DFT results

Q: What does r2SCAN+rVV10 give for amorphous Si69Al16Na15 oxide (remark: a learned potential made the glass)?
A: The density ρ is 2.350 g cm⁻³, the Young's modulus (Y) is 66.6 GPa, the mean coordination of the cations is 4.24, the mean bond distance is 1.810 Å and the ΔEf is -2.95 eV per atom.

Task: estimate the r2SCAN+rVV10 result for amorphous Si59Al25K16 oxide (remark: a learned potential made the glass).
Answer: density ρ 2.353 g cm⁻³, Young's modulus (Y) 58.8 GPa, mean coordination of the cations 4.62, mean bond distance 2.014 Å and ΔEf -2.99 eV per atom

Q: What does r²SCAN give for melt-quenched amorphous Fe0.34Co0.26B0.24Zr0.16 (remark: a learned potential made the glass)?
A: The density ρ is 7.351 g cm⁻³, the mean coordination is 11.7, the mean bond distance is 2.528 Å and the ΔEf is -0.130 eV per atom.

Task: estimate the r2SCAN+rVV10 result for glassy Ta0.71Zn0.29Ox (remark: a learned potential made the glass).
Answer: density ρ 7.443 g cm⁻³, Young's modulus (Y) 103 GPa, mean coordination of the cations 5.32, mean bond distance 1.973 Å and ΔEf -2.76 eV per atom

Task: estimate the r2SCAN+rVV10 result for glassy Sb0.56Te0.31Se0.13 (remark: a learned potential made the glass).
Answer: density ρ 5.878 g cm⁻³, Young's modulus (Y) 23.9 GPa, mean coordination 2.78, mean bond distance 2.857 Å and ΔEf -0.00305 eV per atom

Task: estimate the r2SCAN+rVV10 result for amorphous Al54Ta25La14Si7 oxide (remark: a learned potential made the glass).
Answer: density ρ 5.053 g cm⁻³, Young's modulus (Y) 109 GPa, mean coordination of the cations 5.13, mean bond distance 1.983 Å and ΔEf -3.24 eV per atom

Q: What does r2SCAN+rVV10 give for glassy silicon boron oxynitride (Si0.71B0.29O1.129N0.484) (remark: a learned potential made the glass)?
A: The density ρ is 2.307 g cm⁻³, the Young's modulus (Y) is 89.3 GPa, the mean coordination of the cations is 3.64, the mean bond distance is 1.603 Å and the ΔEf is -2.17 eV per atom.

Q: What does r2SCAN+rVV10 give for glassy Si0.37P0.27B0.21Al0.15Ox (remark: a learned potential made the glass)?
A: The density ρ is 2.333 g cm⁻³, the Young's modulus (Y) is 56.6 GPa, the mean coordination of the cations is 3.85, the mean bond distance is 1.575 Å and the ΔEf is -2.72 eV per atom.

Task: estimate the r2SCAN+rVV10 result for glassy Si0.66B0.29Al0.05Ox (remark: a learned potential made the glass).
Answer: density ρ 2.149 g cm⁻³, Young's modulus (Y) 49.2 GPa, mean coordination of the cations 3.71, mean bond distance 1.564 Å and ΔEf -2.87 eV per atom

Q: What does r2SCAN+rVV10 give for glassy Al0.52P0.27Si0.21Ox (remark: a learned potential made the glass)?
A: The density ρ is 2.536 g cm⁻³, the Young's modulus (Y) is 78.3 GPa, the mean coordination of the cations is 4.10, the mean bond distance is 1.675 Å and the ΔEf is -2.91 eV per atom.

Task: estimate the r²SCAN result for melt-quenched amorphous Ni0.61Si0.33Ta0.06 (remark: a learned potential made the glass).
Answer: density ρ 8.131 g cm⁻³, mean coordination 11.9, mean bond distance 2.515 Å and ΔEf -0.418 eV per atom

Q: What does r2SCAN+rVV10 give for glassy Si0.58Al0.31Zr0.11Ox (remark: a learned potential made the glass)?
A: The density ρ is 2.805 g cm⁻³, the Young's modulus (Y) is 84.8 GPa, the mean coordination of the cations is 4.27, the mean bond distance is 1.742 Å and the ΔEf is -3.06 eV per atom.

Q: What does r2SCAN+rVV10 give for glassy La0.35Zr0.35Al0.3Ox (remark: a learned potential made the glass)?
A: The density ρ is 5.234 g cm⁻³, the Young's modulus (Y) is 111 GPa, the mean coordination of the cations is 6.03, the mean bond distance is 2.215 Å and the ΔEf is -3.59 eV per atom.

Q: What does r²SCAN give for melt-quenched amorphous Ni0.79Hf0.21 (remark: a learned potential made the glass)?
A: The density ρ is 11.11 g cm⁻³, the mean coordination is 12.2, the mean bond distance is 2.596 Å and the ΔEf is -0.262 eV per atom.

Task: estimate the r2SCAN+rVV10 result for glassy In0.69Mg0.26W0.05Ox (remark: a learned potential made the glass).
Answer: density ρ 6.259 g cm⁻³, Young's modulus (Y) 110 GPa, mean coordination of the cations 5.43, mean bond distance 2.114 Å and ΔEf -2.05 eV per atom

Task: estimate the r2SCAN+rVV10 result for glassy Ge0.44Te0.23Si0.21Se0.12 (remark: a learned potential made the glass).
Answer: density ρ 4.730 g cm⁻³, Young's modulus (Y) 47.1 GPa, mean coordination 3.30, mean bond distance 2.500 Å and ΔEf 0.0477 eV per atom